Simulation summary

crystal, case, functional, remark, result
amorphous HfO2 surface bearing 6.7 OH groups per nm², "aniline adsorbed, 1.19 nm² of surface per supercell", optB88-vdW//r2SCAN+rVV10, not checked against measurements; one patch of a glass that a learned potential made, "adsorption energy for molecular (undissociated) adsorption, negative if favorable -1.42 eV"
Ce-substituted Hf0.5Zr0.5O2 with the tetragonal P42/nmc structure and an Ce cation fraction of 6.25%, "film constrained in plane to the (111) net of the polar phase, biaxially strained by +3%, own lowest-energy orientation, alloy modeled by one Hf15Zr15Ce2O64 SQS", HSE06 on r2SCAN+rVV10 geometries, "the same calculation in r2SCAN+rVV10 missed its lab check; the tetragonal cell is distorted, and is tetragonal only on average", "energy difference from the polar Pca2_1 film, E − E_film(Pca2_1) 3.6 meV per formula unit"